First-principles data

crystal, symmetry, case, functional, result
Pt2GeSn, Fdd2, -, MACE-MPA-0 (machine-learned potential), GH 30.40 GPa; VRH Young's modulus 84.27 GPa; VRH Poisson's ratio 0.386; longitudinal sound velocity vl (polycrystalline) 3.586 km/s; isotropic aggregate VS 1.546 km/s; Debye characteristic temperature from elastic data 195.0 K
ZnCdTe2, P-4m2, +1.5% uniaxial strain along [110], r2SCAN-L, hole effective mass (harmonic mean over directions) 0.235 m₀